Calculated properties

| compound | symmetry | system | theory | remark | result |
|---|---|---|---|---|---|
| Ta2WMoP4 | Amm2 | - | DFT (PBEsol) | - | lowest Γ-point phonon frequency excluding acoustic modes (imaginary reported as negative) 102.8 cm⁻¹; electron-phonon coupling strength λ 0.214; electronic mean free path at T = 300 K 11.30 nm |
| CuSiO3 (copper(II) metasilicate) | Pmma | -0.5% biaxial strain parallel to (001) | rVV10 | not the ground state | lowest Γ-point phonon frequency excluding acoustic modes (imaginary reported as negative) 49.05 cm⁻¹ |
| O1-nickel(IV) oxide | - | - | r2SCAN+D3(BJ) | - | lowest Γ-point phonon frequency excluding acoustic modes (imaginary reported as negative) 531.3 cm⁻¹; κ_l,avg (300 K) 252.2 W/(m·K); lattice contribution to the thermal conductivity normal to the c axis at 300 K 376.3 W/(m·K); lattice thermal conductivity in the c direction at 300 K 3.889 W/(m·K); average lattice thermal conductivity of the isotopically pure crystal at 300 K 307.2 W/(m·K) |
| Sc2In2AlN5 | R-3m | - | PET-OMAD-S (machine-learned potential) | - | lowest Γ-point phonon frequency excluding acoustic modes (imaginary reported as negative) 90.77 cm⁻¹; κ_l,avg (300 K) 7.437 W/(m·K); lattice contribution to the thermal conductivity normal to the c axis at 300 K 8.032 W/(m·K); lattice thermal conductivity in the c direction at 300 K 6.248 W/(m·K); average lattice thermal conductivity of the isotopically pure crystal at 300 K 7.443 W/(m·K) |
| GdOH | P4/nmm | - | DFT (PBEsol) | - | lowest Γ-point phonon frequency excluding acoustic modes (imaginary reported as negative) 107.2 cm⁻¹ |
| AgCuZnSiSe4 | I-4 | -1% biaxial strain in the (100) plane | PET-MAD-S 1.6 (machine-learned potential) | - | lowest Γ-point phonon frequency excluding acoustic modes (imaginary reported as negative) 44.42 cm⁻¹ |
| Hf3Ti2In | Cmmm | at 6 GPa | PET-MAD-S 1.6 (machine-learned potential) | - | lowest Γ-point phonon frequency excluding acoustic modes (imaginary reported as negative) 107.0 cm⁻¹ |
| FePdPt2 | P4/mmm | uniaxially strained by +1.5% along [110], zero transverse strain | N12 | - | lowest Γ-point phonon frequency excluding acoustic modes (imaginary reported as negative) 91.46 cm⁻¹ |